| crystal | case | method | remark | log10 of the rate constant of the reaction from the adsorbed state in s⁻¹ (250 °C) |
|---|---|---|---|---|
| a-HfO₂ (6.7 OH/nm²) | reaction O-[C3H9Si]* + InMe3 → O-InMe2* + [C3H9Si]Me (InMe3 = trimethylindium) at a full inhibitor layer of (dimethylamino)trimethylsilane (bound by SiMe3(NMe2) + H* → SiC3H9* + C2H7N; 2.5 per nm²), less one molecule per cell,, 1.19 nm² slab cell, gas phase at 10 Pa | transition-state theory on rev-vdW-DF2//r²SCAN+rVV10 | not checked against measurements; one patch of a glass that a learned potential made; with estimated vibrations | -9.3 |